AsH2(tBu) adsorbed on α-cristobalite SiO2(101) with 4.9 single silanols per nm², molecularly adsorbed at 0.61 per nm² / r²SCAN+rVV10 / shortest nonbonded distance from adsorbate As to surface H: 2.46 Å
amorphous 4:2:3 indium-gallium-zinc oxide, 12 non-hydroxyl O atoms (those within 4 Å of the defect) at interstitial H (charge -1; as a hydroxyl; nearest metals In at 2.6 Å, In at 2.8 Å, Zn at 2.8 Å, In at 2.9 Å and Zn at 3.0 Å) / r²SCAN (remark: not checked against measurements; a learned potential made the glass; it may ionize in a larger cell; metals trap two of the electrons, and in HSE06 such forms are almost never as stable as charge +1; without the cell's charged background, about 0.2 eV higher per unit of positive charge) / mean initial-state O 1s binding-energy shift (relative to the same atoms without the defect): -0.20 eV